## Mg$_{2}$ZrIn$_{3}$ (Cmmm)
isotropic Eliashberg theory in r2SCAN results
superconducting critical temperature T$_{c}$ (isotropic Migdal–Eliashberg, r2SCAN, with any spin–orbit coupling correction): 0.0 K

## GdAgTe$_{2}$ (P-42$_{1}$m), temperature: 300
Boltzmann equation in r2SCAN+rVV10 results
⟨Γ/ω⟩ (phonon BTE, r2SCAN, 300 K): 4.87 %
off-diagonal share of the lattice thermal conductivity at room temperature from r2SCAN Boltzmann transport: 13.46 %

## Ba$_{4}$Ir$_{3}$O$_{10}$ (Cmce)
DFT (r2SCAN) results
rigidity modulus: 48 GPa
elastic modulus (E): 126 GPa

## TaNbCo (Fmmm)
DFT-PBEsol results
E$_{f}$: -0.23 eV atom⁻¹

## Mg$_{2}$ZnAs$_{2}$ (P3m1), temperature: 300
hybrid DFT (HSE06) results
BTE-calculated κ$_{latt}$ in the direction of easiest heat flow at room temperature (DFT-HSE06): 1.99 W/(m K)
average isotopically pure lattice thermal conductivity at room temperature (BTE, HSE06): 1.75 W/(m K)
four-phonon scattering rate normalized to the total rate for heat-carrying phonons at room temperature (BTE at the HSE06 level): 12.0 %
thermal-conductivity-weighted median phonon mean free path at room temperature from HSE06 BTE calculations: 7.8 nm
BTE-calculated a-axis lattice thermal conductivity κ$_{L}$ at room temperature at the HSE06 level: 1.99 W/(m K)
phononic thermal conductivity κ$_{ph}$ parallel to the crystallographic b axis at room temperature from the BTE at the HSE06 level: 1.99 W/(m K)

## Sr$_{2}$ZnWO$_{6}$ (I4/m), (101)-oriented surface
DFT (r2SCAN) results
surface energy per unit area: 1.05 J/m2

## Ta$_{2}$O$_{5}$ (C2)
r2SCANh results
computed band gap: 3.69 eV
measured: Ta2O5 (phase not stated): band gap 4.2 eV (300 K)

## TaVB$_{3}$ (Cmcm), (131)-oriented surface
DFT (r2SCAN) results
surface energy per unit area: 2.52 J/m2